Calculated properties

Within HSE06+D3(BJ), an Al_Mo center (site 2 of 2) in Mo1 S4 W1 (space group R3m) (dopant: Al, 16.7%) is found to have a theoretical E_LUMO − E_HOMO of 0.000 eV.

Within mBEEF, Cu8 Ni2 Rh1 Ru1 (space group I4/mmm) (remark: doubtful: it includes the strain energy of another functional's geometry) is found to have an E_f of 0.11 eV atom⁻¹.

Within r²SCAN, In4 Mg5 Pd4(101) (space group I4/m) (9.9 Å thick layer) is found to have an average nearest-neighbor distance of 2.658 Å, a slab thickness between the outermost nuclei of 9.220 Å and a min. internuclear distance of 2.558 Å.

Within PET-OMAD-S (machine-learned potential), the (10-10) surface of La2PdAl6 (space group P-3m1) (10.5 Å film) is found to have an E_surf of 0.88 J m⁻².

A neutral Vac_Ir center (site 2 of 4) in Ir9 Ta2 Zr1 (space group P4/mmm) (24-atom simulation cell) was studied in OFR2, where its electronic density of states near the Fermi level (within about 0.4 eV) equals 0.623 states/eV per atom.

Within HSE, a (100)-oriented film of C2 Ni1 Sc1 (ca. 8 Å thick, outermost nickel exchanged for iron) is found to have a magnetic moment of 0.25 μB/atom.

Within SCAN+rVV10, Cu4 Rh3(110) (space group I4/mmm) (9.4 Å thick layer) (remark: doubtful: it includes the strain energy of another functional's geometry) is found to have an E_surf of 2.48 J m⁻².

The (101) surface of Sr4SnP (space group P4/mmm) (13.1 Å film) was studied in r²SCAN, where its E_surf equals 0.45 J m⁻².